Calculated properties

formula	space group	functional	remark	m<sub>h</sub>* (harmonic average over directions) [m_e]
Cu<sub>2</sub>GaSe<sub>4</sub>Y	I-42m, tetragonal	HSE06 hybrid DFT	doubtful	0.648